First-principles data

1. the gas-phase reaction SnH3(OH) → SnH2(OH) + H: PBE0-D3(BJ) Sn-H distance to the leaving ligand in the reactant 1.711 Å, total Wiberg-Mayer bond order to the leaving ligand 0.91, relaxed force constant of the bond that breaks 218 N/m, Bader charge on the leaving ligand in the reactant -0.35 e, electronic dissociation energy to unrelaxed fragments 314 kJ/mol